Calculated properties

PtAl3 (Cmcm) | HSE12 | near-Fermi-level density of states (DOS, window half-width ≈ 0.4 eV) 0.218 states/eV per atom
CrB-type NbB | DFT (PBEsol) | near-Fermi-level density of states (DOS, window half-width ≈ 0.4 eV) 0.244 states/eV per atom
TiNi4Cu3 (Fmmm) | r2SCAN+SOC | near-Fermi-level density of states (DOS, window half-width ≈ 0.4 eV) 0.618 states/eV per atom
Ta2TiO6 (P42/mnm), neutral Ta_Ti center, 36-atom simulation cell | DFT (PBEsol) | near-Fermi-level density of states (DOS, window half-width ≈ 0.4 eV) 0.342 states/eV per atom | spin polarization around the Fermi energy 4.40 % | net spin magnetic moment per cell 0.207 μ_B | maximum local spin moment 0.105 μ_B
ScPdGa4 (P21/m), Si_Ga center (5-fold site), substitution level 1/16 | DFT (PBEsol) | near-Fermi-level density of states (DOS, window half-width ≈ 0.4 eV) 0.315 states/eV per atom
La2Pd4As3Te (P-4m2) | DFT (r2SCAN) | near-Fermi-level density of states (DOS, window half-width ≈ 0.4 eV) 0.454 states/eV per atom
V2TiMoO8 (Cmm2), F_O center (site 3 of 4), substitution level 1/16 | r2SCAN+D3(BJ)-ATM | near-Fermi-level density of states (DOS, window half-width ≈ 0.4 eV) 0.333 states/eV per atom | spin polarization around the Fermi energy 97.57 % | net spin magnetic moment per cell 9 μ_B | maximum local spin moment 1.391 μ_B
Ti2CuAl (P3m1), neutral V_Ti center (site 4 of 4), 32-atom simulation cell | DFT (PBEsol) | near-Fermi-level density of states (DOS, window half-width ≈ 0.4 eV) 0.873 states/eV per atom
NbMoAlC (P63mc), Cr_Mo center, substitution level 1/8 | DFT (PBEsol) | near-Fermi-level density of states (DOS, window half-width ≈ 0.4 eV) 0.475 states/eV per atom
Ca2Pd3Si (R-3m), Ge_Si center, substitution level 1/4 | DFT (r2SCAN) | near-Fermi-level density of states (DOS, window half-width ≈ 0.4 eV) 0.343 states/eV per atom
LaMnIn5 (P4/mmm) | DFT (PBEsol) | near-Fermi-level density of states (DOS, window half-width ≈ 0.4 eV) 0.620 states/eV per atom | spin polarization around the Fermi energy -28.64 % | maximum local spin moment 3.080 μ_B
Mg3Y3IrPt2 (P31m), neutral Pt_Mg center, 27-atom simulation cell | DFT (PBEsol) | near-Fermi-level density of states (DOS, window half-width ≈ 0.4 eV) 0.612 states/eV per atom
WMnFeAl (F-43m) | DFT (PBEsol) | near-Fermi-level density of states (DOS, window half-width ≈ 0.4 eV) 0.468 states/eV per atom
Zr2PdSb3 (P-4m2), Ti_Zr center, 25% Ti-doped | DFT (LDA) | near-Fermi-level density of states (DOS, window half-width ≈ 0.4 eV) 0.596 states/eV per atom
V (Im-3m) | r2SCAN+D3(BJ)-ATM | near-Fermi-level density of states (DOS, window half-width ≈ 0.4 eV) 1.568 states/eV per atom
Nb2CrFe3 (R-3m) | vdW-DF-C09 | near-Fermi-level density of states (DOS, window half-width ≈ 0.4 eV) 1.330 states/eV per atom